DFT results

r2SCAN meta-GGA predicts that cubic HfZr3BN3 (Pm-3m, #221) has a plasma frequency of 5.43 eV, a rms Fermi velocity of 6.99 ×10⁵ m/s and a resistivity times mean free path of 12.4 ×10⁻¹⁶ Ω m².
r2SCAN meta-GGA gives hexagonal Ti2RuAl3 (P63/mmc, #194) a mean Bader charge (Ti) of 1.18 e, a mean Bader charge (Ru) of -4.35 e and a mean Bader charge (Al) of 0.66 e.
r2SCAN meta-GGA predicts that orthorhombic Ca3Zn9In2 (Immm, #71) has an absorption of a small sphere in water (400 to 700 nm) of 14 μm²/μm³ and an absorption of a small sphere in water (700 to 1350 nm) of 3.6 μm²/μm³.
r2SCAN+rVV10 predicts that K3NbBr2Cl6 (C2/m) has an energy above hull of 72 meV/atom, a cohesive energy of 3.48 eV/atom and a density of 2.55 g/cm³.